Calculated properties

| crystal | symmetry | system | theory | remark | result |
|---|---|---|---|---|---|
| CdInGaSe₂Te₂ | C2 | ε = +2.4% along [001], all other strain components zero | MACE-MPA-0 (machine-learned potential) | - | energy relative to the unstrained structure 2.208 meV atom⁻¹; uniaxial stress (tension positive) 0.889 GPa |
| zincblende CdSe | - | under uniaxial strain of +3% in the [111] direction | Stillinger-Weber (force field) | - | energy relative to the unstrained structure 6.706 meV atom⁻¹; uniaxial stress (tension positive) 2.593 GPa |
| Mo2GaC MAX phase | P63/mmc | +2% biaxial strain in the (0001) plane, other dimensions held | MACE-MPA-0 (machine-learned potential) | - | energy relative to the unstrained structure 11.47 meV atom⁻¹; direction-averaged in-plane stress σip (positive for tension) 6.616 GPa |
| MoCo2 | Immm | +2% biaxial strain in the (001) plane | PET-OMat-S (machine-learned potential) | - | energy relative to the unstrained structure 12.38 meV atom⁻¹; direction-averaged in-plane stress σip (positive for tension) 7.869 GPa |
| LiThNSe | R3̄m | applied [112̄0]–[11̄00] shear of +2.25% | DFT-PBEsol | - | energy relative to the unstrained structure 1.267 meV atom⁻¹; τ 0.971 GPa |
| Ga₂AlN₂P | Imm2 | ε_biax = +2.4% in the (001) plane | PET-MAD-S 1.6 (machine-learned potential) | - | energy relative to the unstrained structure 9.070 meV atom⁻¹; direction-averaged in-plane stress σip (positive for tension) 4.233 GPa |
| Ca₄SSe₃ | Cmmm | ε_biax = -2.4% in the (001) plane | DFT-PBEsol | - | energy relative to the unstrained structure 10.39 meV atom⁻¹; direction-averaged in-plane stress σip (positive for tension) -2.931 GPa |
| CsC₂O₂ | C2/m | under uniaxial strain of +2.4% in the [010] direction | MS1 | doubtful: it relaxed to a cell whose proportions differ from the given one's by over 8% | energy relative to the unstrained structure 0.592 meV atom⁻¹; uniaxial stress (tension positive) 0.550 GPa |